r²SCAN+U run on monoclinic Fe1 Mg3 O4 in P21/m, no. 11 finished: u_rms(O) along a at 298 K = 0.066 Å, b-axis RMS displacement of O at 298 K = 0.070 Å, 298 K rms displacement ⟨u_c²⟩^(1/2) of oxygen atoms = 0.067 Å
r2SCAN run on PtSiSb in Pbca (remark: without LO-TO splitting) finished: maximum zone-center phonon frequency (no LO-TO splitting) = 435 cm-1